{"compound": "substrate-free Hf₀.₅Zr₀.₅O₂ film 6 cation layers thick, cut parallel to the (-111) plane of the monoclinic P21/c crystal", "system": "Hf and Zr in alternate planes, with 2 H2O taken up on each face, doped with 2 Y for Hf and 1 O vacancy per 44 Å² cell, dopants in the middle layers", "method": "one-shot HSE06 on r2SCAN+rVV10 orbitals and geometries", "remark": "not checked against measurements; sensitive to the arrangement of H; the k-mesh can miss a band edge", "ionization energy of the face with the higher pre-doping vacuum level [eV]": 7.17, "ionisation energy at the face with the lower vacuum level before doping [eV]": 7.36, "electron affinity of the surface that had the higher vacuum level before doping [eV]": 1.93, "χ, face with the lower vacuum level pre-doping [eV]": 2.12, "theoretical energy gap (counting any surface states) [eV]": 5.23}
{"compound": "isolated slab with 6 metal-atom layers built from bulk ferroelectric Pca21 Hf₀.₅Zr₀.₅O₂ in the (111) orientation", "system": "polar axis c, Hf and Zr in alternate planes, with 1 × (OH⁻ added on the positive face and H⁺ added on the negative face), doped with 2 N for O and 1 O vacancy per 45 Å² cell, dopants in the middle layers", "method": "one-shot HSE06 on r2SCAN+rVV10 orbitals and geometries", "remark": "not checked against measurements; sensitive to the arrangement of H; the k-mesh can miss a band edge", "ionization potential E_vac − E_VBM at the positively polarized surface [eV]": 7.35, "ionisation energy I of the surface with negative bound charge [eV]": 6.60, "electron affinity χ of the positively poled surface [eV]": 2.20, "EA of the negatively polarized surface [eV]": 1.46, "theoretical energy gap (counting any surface states) [eV]": 5.15}
{"compound": "freestanding anatase (I41/amd) TiO₂ (101) slab with 6 cation layers", "system": "2×1 cell, bare, 1 Si_Ti per 39 Å² cell, dopants in the middle layers", "method": "one-shot HSE06 on r2SCAN+rVV10 orbitals and geometries", "remark": "not checked against measurements; the k-mesh can miss a band edge", "mean ionization potential (IP) of the top and bottom surfaces [eV]": 8.31}
{"compound": "isolated slab with 6 metal-atom layers built from bulk P42/nmc Hf₀.₅Zr₀.₅O₂ in the (101) orientation", "system": "indexed on a 3.6 × 3.6 × 5.2 Å cell, Hf/Zr in alternating planes, bare, 2 In_Hf + 1 V_O per 45 Å² cell, dopants in the middle layers", "method": "one-shot HSE06 on r2SCAN+rVV10 orbitals and geometries", "remark": "not checked against measurements; the doped film is only metastable; the k-mesh can miss a band edge", "ionization energy of the surface with the higher vacuum level [eV]": 7.89, "IE (lower-E_vac face) [eV]": 7.54, "electron affinity of the surface with the higher vacuum level [eV]": 2.85, "lower-vacuum-level-side electron affinity [eV]": 2.51, "theoretical energy gap (counting any surface states) [eV]": 5.04}
{"compound": "freestanding (101)-oriented rutile GeO₂ (P42/mnm) film 6 cation layers thick", "system": "2 O per face swapped for 2 F each, both faces, 2×1 cell of area 46 Å²", "method": "one-shot HSE06 on r2SCAN+rVV10 orbitals and geometries", "remark": "not checked against measurements; the k-mesh can miss a band edge", "mean ionization potential (IP) of the top and bottom surfaces [eV]": 9.80, "mean of the top- and bottom-surface EAs [eV]": 6.45, "theoretical energy gap (counting any surface states) [eV]": 3.36}
{"compound": "isolated slab with 6 metal-atom layers built from bulk ferroelectric Pca21 HfO₂ in the (010) orientation", "system": "polar axis c, bare 2×1 supercell (53 Å²), 2 La_Hf and 1 V_O in the middle layers", "method": "one-shot HSE06 on r2SCAN+rVV10 orbitals and geometries", "remark": "not checked against measurements; includes the doped film's leaving its phase; the k-mesh can miss a band edge", "ionization energy of the face with the higher pre-doping vacuum level [eV]": 7.24, "ionisation energy at the face with the lower vacuum level before doping [eV]": 8.94, "electron affinity of the surface that had the higher vacuum level before doping [eV]": 3.22, "χ, face with the lower vacuum level pre-doping [eV]": 4.92, "theoretical energy gap (counting any surface states) [eV]": 4.02}
{"compound": "a free-standing (111) film of 10 cation layers cut from polar orthorhombic (Pca21) HfO2", "system": "polar axis c, with 4 H2O taken up on each face and 1 × (H⁺ taken off on the positive face and H⁺ added on the negative face) per 45 Å² cell", "method": "r2SCAN+rVV10", "remark": "not checked against measurements; some molecules are loosely bound and turn easily; sensitive to the arrangement of H; the k-mesh can miss a band edge", "ionization potential E_vac − E_VBM at the positively polarized surface [eV]": 6.16, "ionisation energy I of the surface with negative bound charge [eV]": 4.83}
{"compound": "substrate-free Hf₀.₅Zr₀.₅O₂ film 6 cation layers thick, cut parallel to the (001) plane of the monoclinic P21/c crystal", "system": "Hf and Zr in alternate planes, 2×1 cell, bare, doped with 1 La for Hf and 1 interstitial H per 53 Å² cell, dopants in the middle layers", "method": "one-shot HSE06 on r2SCAN+rVV10 orbitals and geometries", "remark": "not checked against measurements; the k-mesh can miss a band edge", "ionization energy of the face with the higher pre-doping vacuum level [eV]": 8.36, "ionisation energy at the face with the lower vacuum level before doping [eV]": 8.12, "electron affinity of the surface that had the higher vacuum level before doping [eV]": 3.25, "χ, face with the lower vacuum level pre-doping [eV]": 3.00, "theoretical energy gap (counting any surface states) [eV]": 5.11}
{"compound": "freestanding (110)-oriented rutile TiO₂ (P42/mnm) film 6 cation layers thick", "system": "2×1 cell, bare, 2 Y and 1 V_O per 38 Å² cell with Y substituted for Ti, dopants in the outermost cation layer", "method": "r2SCAN+rVV10", "remark": "not checked against measurements; includes a lasting rearrangement of the host; the k-mesh can miss a band edge", "vacuum level on the side nearer the dopants minus the valence band edge energy [eV]": 7.00, "far-side ionization potential (IP) [eV]": 7.58, "E_vac − E_CBM at the surface near the dopants [eV]": 4.73, "surface electron affinity on the side of the slab furthest from the dopant atoms [eV]": 5.32, "theoretical energy gap (counting any surface states) [eV]": 2.27}
{"compound": "isolated slab with 6 metal-atom layers built from bulk ferroelectric Pca21 ZrO₂ in the (111) orientation", "system": "polarization along c, 1 OH⁻ added on the face P points toward and 1 H⁺ on the face it points away from, 2 Gd replacing Zr with 1 O vacancy per 46 Å² cell, dopants in the middle of the film", "method": "one-shot HSE06 on r2SCAN+rVV10 orbitals and geometries", "remark": "not checked against measurements; the doped film is only metastable; sensitive to the arrangement of H; the k-mesh can miss a band edge; 4f levels left out", "ionization potential E_vac − E_VBM at the positively polarized surface [eV]": 7.29, "ionisation energy I of the surface with negative bound charge [eV]": 6.30, "electron affinity χ of the positively poled surface [eV]": 2.36, "EA of the negatively polarized surface [eV]": 1.37, "theoretical energy gap (counting any surface states) [eV]": 4.93}
{"compound": "free-standing 4-cation-layer (0001) slab of hexagonal P-3m1 La₂O₃", "system": "indexing cell 3.9 × 3.9 × 6.1 Å, surface cell 2×2, HF coverage per face: 5 per 53 Å²", "method": "r2SCAN+rVV10", "remark": "not checked against measurements; the film left that phase as it relaxed, and what it became depends on the search; the phase may yet survive in DFT; sensitive to the arrangement of H; the k-mesh can miss a band edge", "mean ionization potential (IP) of the top and bottom surfaces [eV]": 5.63, "mean of the top- and bottom-surface EAs [eV]": 1.17, "theoretical energy gap (counting any surface states) [eV]": 4.46}
{"compound": "a free-standing (111) film of 6 cation layers cut from monoclinic (P21/c) ZrO2", "system": "bare, doped with 2 Y for Zr and 1 O vacancy per 49 Å² cell, dopants in the second cation layer", "method": "r2SCAN+rVV10", "remark": "not checked against measurements; the k-mesh can miss a band edge", "vacuum level on the side nearer the dopants minus the valence band edge energy [eV]": 6.37, "far-side ionization potential (IP) [eV]": 7.11, "E_vac − E_CBM at the surface near the dopants [eV]": 2.60, "surface electron affinity on the side of the slab furthest from the dopant atoms [eV]": 3.34, "theoretical energy gap (counting any surface states) [eV]": 3.76}